First-principles data

[RPBE] Zn diffusing along the (10-12)[1-210] STGB of hcp Ru (remark: the same calculation in r2SCAN missed its lab check): migration barrier of the pair of substitutional Zn and a vacancy on Ru sites (along [1-210]) = 1.99 eV, migration barrier of the pair of substitutional Zn and a vacancy on Ru sites (along [10-1-1]) = 2.34 eV